DFT results

optB88-vdW on rev-vdW-DF2 geometries gives an ordered monolayer of the carboxylic acid C13H23F3O2 (R-COOH → RCOO* + H*, R = 12,12,12-trifluorododecyl, H* on a surface anion) on clean rutile SnO2(110) (4.66 molecules per nm², 2 per cell) (remark: this kind of calculation missed its lab check; sensitive to the slab's thickness; such changes were mostly too negative; not every molecule is bonded to the surface; protons moved, so the layer isn't quite the equation's product) a coating-induced work function change Δφ from the vacuum level shift under flat-band conditions of -0.34 eV.
optB88-vdW on rev-vdW-DF2 geometries predicts that an ordered monolayer of the sulfonic acid C6H6O3S (R-SO3H → RSO3* + ½ H2, R = phenyl) on bare Al(111) substrate (4.15 molecules per nm², 2 per cell) (remark: this kind of calculation missed its lab check; such changes were mostly too negative; noisy by about 0.05 eV; a thicker slab binds a little more weakly) has an overlayer-induced change in work function ΔW of -1.69 eV.
rev-vdW-DF2 predicts that an ordered monolayer of the phosphonic acid C2H7O3P (R-PO(OH)2 → RPO3H* + ½ H2, R = ethyl) on bare (110)-oriented RuAl surface (3.19 molecules per nm², 2 per cell) (remark: this kind of calculation missed its lab check; r2SCAN+rVV10's magnetism here may be an artefact; such changes were mostly too negative) has an overlayer-induced change in work function ΔW of -1.50 eV.
r2SCAN+rVV10 on rev-vdW-DF2 geometries predicts that an ordered monolayer of the thiol C11H24OS (R-SH → RS* + H*, R = 11-hydroxyundecyl, H* on a surface anion) on bare (10-10)-oriented GaN surface (3.04 molecules per nm², 1 per cell) (remark: this kind of calculation missed its lab check; such changes were mostly too negative) has a coating-induced work function change Δφ from the vacuum level shift under flat-band conditions of -0.50 eV.
optB88-vdW on rev-vdW-DF2 geometries gives an ordered monolayer of the carboxylic acid C8H8O2 (R-COOH → RCOO* + ½ H2, R = benzyl) on bare Rh(111) substrate (4.02 molecules per nm², 2 per cell) (remark: this kind of calculation missed its lab check; such changes were mostly too negative; noisy by about 0.05 eV) an overlayer-induced change in work function ΔW of -1.25 eV.
r2SCAN+rVV10 on rev-vdW-DF2 geometries gives an ordered monolayer of the sulfonic acid C6H6O3S (R-SO3H → RSO3* + H*, R = phenyl, H* on a surface anion) on bare (111)-oriented Cu2O surface (4.84 molecules per nm², 3 per cell) (remark: this kind of calculation missed its lab check; such changes were mostly too negative; a non-stoichiometric surface may be more stable; not every molecule is bonded to the surface; protons moved, so the layer isn't quite the equation's product; includes a rearrangement of the surface) a coating-induced work function change Δφ from the vacuum level shift under flat-band conditions of 0.36 eV.
BEEF-vdW on rev-vdW-DF2 geometries gives an ordered monolayer of the carboxylic acid C3H6O2 (R-COOH → RCOO* + H*, R = ethyl, H* on a surface anion) on clean rutile TiO2(110) (5.23 molecules per nm², 2 per cell) (remark: this kind of calculation missed its lab check; sensitive to the slab's thickness; such changes were mostly too negative; not every molecule is bonded to the surface; protons moved, so the layer isn't quite the equation's product) a coating-induced work function change Δφ from the vacuum level shift under flat-band conditions of -2.09 eV.
r2SCAN+rVV10 on rev-vdW-DF2 geometries predicts that an ordered monolayer of the thiol C2H6S (R-SH → RS* + ½ H2, R = ethyl) on bare Ir(111) substrate (4.49 molecules per nm², 2 per cell) (remark: this kind of calculation missed its lab check; such changes were mostly too negative) has an overlayer-induced change in work function ΔW of -2.10 eV.
r2SCAN+rVV10 on rev-vdW-DF2 geometries gives an ordered monolayer of the carboxylic acid C13H26O2 (R-COOH → RCOO* + ½ H2, R = dodecyl) on bare θ-TaN(0001), ending in Ta (3.84 molecules per nm², 2 per cell) (remark: this kind of calculation missed its lab check; such changes were mostly too negative; a carboxylate has bent over, and binds through its carbon too) an overlayer-induced change in work function ΔW of -2.57 eV.
BEEF-vdW on rev-vdW-DF2 geometries gives an ordered monolayer of the phosphonic acid C7H9O3P (R-PO(OH)2 → RPO3H* + ½ H2, R = benzyl) on bare Ni(111) substrate (4.81 molecules per nm², 2 per cell) (remark: this kind of calculation missed its lab check; such changes were mostly too negative) an overlayer-induced change in work function ΔW of -0.90 eV.
optB88-vdW on rev-vdW-DF2 geometries gives an ordered monolayer of the carboxylic acid C19H38O2 (R-COOH → RCOO* + ½ H2, R = octadecyl) on clean (001) surface of tetragonal, β-Mo2N-structured W2N (5.46 molecules per nm², 1 per cell) (remark: this kind of calculation missed its lab check; such changes were mostly too negative; noisy by about 0.05 eV) an overlayer-induced change in work function ΔW of -1.51 eV.
rev-vdW-DF2 predicts that an ordered monolayer of the sulfonic acid C18H38O3S (R-SO3H → RSO3* + H*, R = octadecyl, H* on a surface anion) on bare w-ZnO(10-10) (2.39 molecules per nm², 2 per cell) (remark: this kind of calculation missed its lab check; such changes were mostly too negative) has a coating-induced work function change Δφ from the vacuum level shift under flat-band conditions of -0.25 eV.
BEEF-vdW on rev-vdW-DF2 geometries gives an ordered monolayer of the sulfonic acid C10H5F17O3S (R-SO3H → RSO3* + ½ H2, R = 1H,1H,2H,2H-perfluorodecyl) on bare Mo(110) substrate (2.86 molecules per nm², 1 per cell) (remark: this kind of calculation missed its lab check; such changes were mostly too negative) an overlayer-induced change in work function ΔW of -1.42 eV.
optB88-vdW on rev-vdW-DF2 geometries gives an ordered monolayer of the carboxylic acid C7HF5O2 (R-COOH → RCOO* + H*, R = pentafluorophenyl, H* on a surface anion) on clean monoclinic HfO2(-111) (3.44 molecules per nm², 3 per cell) (remark: this kind of calculation missed its lab check; such changes were mostly too negative) a coating-induced work function change Δφ from the vacuum level shift under flat-band conditions of -0.36 eV.
r2SCAN+rVV10 on rev-vdW-DF2 geometries predicts that an ordered monolayer of the alcohol C10H5F17O (R-OH → RO* + ½ H2, R = 1H,1H,2H,2H-perfluorodecyl) on bare Cu(100) substrate (2.25 molecules per nm², 1 per cell) (remark: this kind of calculation missed its lab check; such changes were mostly too negative) has an overlayer-induced change in work function ΔW of -0.52 eV.
optB88-vdW on rev-vdW-DF2 geometries gives an ordered monolayer of the sulfonic acid C18H38O3S (R-SO3H → RSO3* + ½ H2, R = octadecyl) on bare Pt(111) substrate (5 molecules per nm², 1 per cell) (remark: this kind of calculation missed its lab check; such changes were mostly too negative; noisy by about 0.05 eV; includes a rearrangement of the surface) an overlayer-induced change in work function ΔW of -2.36 eV.